compound	space group	method	remark	result
Al$_{3}$Zn$_{3}$Hf$_{2}$	Pmmm	MS-B86bl	-	theoretical energy band gap 0.00 eV
SnAg$_{2}$MgS$_{4}$	I-42m	PBEsol	-	theoretical energy band gap 0.44 eV
NbSn	Pm-3m	r2SCAN+rVV10	doubtful: it includes the strain energy of another functional's geometry	formation energy 0.10 eV atom⁻¹
CuAgCo$_{4}$	Amm2	PBEsol	-	polycrystalline longitudinal sound velocity 5.338 km s⁻¹; transverse elastic wave velocity in the polycrystal 2.583 km s⁻¹; Debye characteristic temperature from elastic data 381.1 K